| crystal | space group | case | method | calculated band-gap energy [eV] | measured |
|---|---|---|---|---|---|
| LaTaO4 (lanthanum tantalate) | P2/c | -0.5% uniaxial strain along [001] | WC | 3.81 | - |
| Fe2RhCo | Cmmm | +1.5% biaxial strain in the (100) plane | PBE | 0.00 | - |
| SnO2 | I-42d | - | GW (G₀W₀@PBE) | 4.26 | SnO2 (phase not stated): band gap = 3.5 eV (before swift heavy ion irradiation) |
| InB2Sb3 | Imm2 | - | PBEsol | 0.00 | - |